Computed values

We ran r2SCAN+rVV10 on an Al atom (bonded to O and 2 C, and to 2 Cu of the surface) of intact adsorbed AlMe2(OiPr) on adsorbate-free Cu (111) facet (adsorbed at a surface density of 0.67 × 10¹⁴ per cm²) and found that its d(Al–O) is 1.80 Å, its d(Al–C) is 1.97 Å, its shortest adsorbate–surface Al–Cu distance is 2.65 Å, its longest Al–Cu(surf) bond length is 2.68 Å and its height z (z = 0 at the top heavy atom of the adsorbate-free surface) is 2.3 Å.